1. single SnTe sheet adopting the SnS crystal structure, ε_zigzag = -2%, armchair axis fixed, relaxed from a polar configuration: DFT-PBEsol (remark: not checked against measurements; it has no polar well) valence band maximum relative to the vacuum above -3.779 eV, conduction band minimum relative to the vacuum above -3.462 eV
2. an antiparallel bilayer of PtS2 on HfS2 in AbC BaC stacking, sites lettered from the bottom, anions in capitals, strained to a common lattice: DFT (LDA) (remark: not checked against measurements) valence band maximum relative to the vacuum above -6.332 eV, conduction band minimum relative to the vacuum above -5.725 eV
3. a 5-layer stack of MoS2 in AbA BcB CaC AbA BcB stacking, sites lettered from the bottom, anions in capitals: DFT (LDA) (remark: not checked against measurements) valence band maximum relative to the vacuum above -5.536 eV, conduction band minimum relative to the vacuum above -4.804 eV
4. AbA CaC AcA-stacked MoS2/MoS2/WS2 heterotrilayer (bottom layer first), stacking notation starts at the bottom, capitals mark anions, common in-plane lattice imposed on the layers: HSE06 on r²SCAN+rVV10 geometries (remark: not checked against measurements) valence band maximum relative to the vacuum above (at Γ) -5.752 eV, share of the valence band maximum on layer 1 from the bottom 16 %, share of the valence band maximum on layer 2 from the bottom 50 %, share of the valence band maximum on layer 3 from the bottom 33 %, conduction band minimum relative to the vacuum above (at K) -4.199 eV, share of the conduction band minimum on layer 1 from the bottom 0.00 %
5. 3-layer stack of WSi2N4 in AbBcBbA BcCaCcB AbBcBbA stacking, site order: bottom to top, uppercase = anion: rev-vdW-DF2 (remark: not checked against measurements) valence band maximum relative to the vacuum above -5.335 eV, conduction band minimum relative to the vacuum above -3.416 eV
6. 5-layer stack of BN in Ab Bc Ca Ac Ba stacking, site order: bottom to top, uppercase = anion: HSE06 on r²SCAN+rVV10 geometries (remark: not checked against measurements) valence band maximum relative to the vacuum above (at K) -6.506 eV, share of the valence band maximum on layer 1 from the bottom 100 %, share of the valence band maximum on layer 2 from the bottom 0.00 %, share of the valence band maximum on layer 3 from the bottom 0.00 %, share of the valence band maximum on layer 4 from the bottom 0.00 %, share of the valence band maximum on layer 5 from the bottom 0.00 %
7. monolayer α-In2Se3 (tetrahedral side down) atop monolayer α-In2Se3 (tetrahedral side up) in the AcBbA BcCaB arrangement, anion sites in capitals, lowest plane first, at a biaxial strain of -2%: optB86b-vdW (remark: not checked against measurements; a layer's own planes slip at some shifts, so it may keep its form only by symmetry) valence band maximum relative to the vacuum above -6.303 eV, conduction band minimum relative to the vacuum above -5.807 eV
8. 4-layer stack of MoSi2N4 in AbBcBbA BcCaCcB CaAbAaC AbBcBbA stacking, site order: bottom to top, uppercase = anion: rev-vdW-DF2 (remark: not checked against measurements) valence band maximum relative to the vacuum above -5.156 eV, conduction band minimum relative to the vacuum above -3.831 eV